Calculated properties

LaPmO3 (space group Cm)
functional: r²SCAN
volume per atom: 16.0 Å^3/atom

La3CrAs5 (space group P6_3/mcm)
functional: r²SCAN+rVV10
magnetization M: 0.00 Bohr magnetons per atom

LaTiO2N (space group I212121)
functional: r²SCAN
E_f: -2.99 eV/atom

BaEr2NiO5 (space group Immm)
functional: r²SCAN+U
ρ: 8.44 g/cm3
decomposition energy (negative if stable): 12 meV per atom